Simulation summary

According to r2SCAN+rVV10, the reaction Ga(CH3)2* → GaCH3* + CH3* (decomposition of an adsorbed fragment; the group's CH3 moves to a surface Ga atom that is bonded to its site, and its Ga atom bonds to a surface Ga atom that is bonded to its site) at two bonded surface atoms (Ga-CH3 and P-Ga(CH3)2) on otherwise clean GaP(110) (1.25 nm² cell) has a saddle-point distance R(C···Ga) of the bond formed in the reaction of 2.19 Å, a Ga–Ga separation in the transition state (bond formed in the reaction) of 2.52 Å and a TS bond length of the scissile Ga-C bond of 2.28 Å.